Ag5 Al4 [I4/mmm] by r²SCAN -> ρλ along the worst axis 16.3 ×10⁻¹⁶ Ω m²
As1 Ge1 Rh2 [P2₁/m] by r²SCAN -> ρλ along the worst axis 65.0 ×10⁻¹⁶ Ω m²
Ba2 Nb1 O6 Zr1 [Fm3̄m] by r²SCAN -> modulus of rigidity 95.7 GPa, elastic modulus (E) 243 GPa, Poisson's ratio ν 0.27, ρ_calc 6.44 g/cm^3, incompressibility K 174 GPa, universal anisotropy factor AU 0.17
Li3 Na1 Np2 S6 [C2/m] by r2SCAN shifted to the HSE06 gap -> 589 nm refractive index for polarization 16° off the c-axis 2.48, 589 nm refractive index along an indicatrix axis inclined at 17° to b 2.66, n (λ = 589 nm, E at 33° to a) 2.79
Al1 Ir1 O4 [Cmmm] by r²SCAN -> volume per atom 10 Å^3/atom
AgScSnSeS2 [Cmcm] by r2SCAN shifted to the HSE06 gap -> zero-frequency electronic refractive index 3.17, ε∞ 10.0, 589 nm refractive index 4.48, long-wavelength birefringence 0.188, double refraction for 589 nm light 1.356, photon energy at which the direct absorption coefficient reaches 1 μm⁻¹ 2.10 eV
Cl6 Cs1 Hg1 V1 [C2] by r2SCAN+U+rVV10 -> electron effective mass me* along the a direction 6.2 m₀
Ag1 Au2 Mg2 [P4/mbm] by r²SCAN -> elastic constant C11 115 GPa, elastic constant C12 88.7 GPa, elastic constant C13 71.6 GPa, elastic constant C33 81.4 GPa, elastic constant C44 38.8 GPa, elastic constant C66 30.1 GPa
O12 P4 V1 [C2/c] by r2SCAN+U -> mean net atomic charge of V from Bader analysis 2.34 e, mean net atomic charge of P from Bader analysis 3.87 e, mean net atomic charge of O from Bader analysis -1.48 e
F6 Na1 Tc1 [P312] by r²SCAN -> volume per atom 14 Å^3/atom
C₂₀H₂₂MnN₁₂O₄ [P1̄] by r2SCAN+rVV10 -> E_form -0.2 eV per atom
Se3 Te4 Y8 Zn1 [R3̄m] by r2SCAN+rVV10 -> computed band gap Eg 0.0 eV